As measured, GeS2 (phase not stated) has a formation enthalpy of -125.4 kJ/mol (298 K). PBE predicts that GeS2 [P-3m1] has a formation energy of -0.2 eV/atom. r²SCAN gives AlBiCs2O4 [Pmn21] a formation energy of -2.0 eV/atom.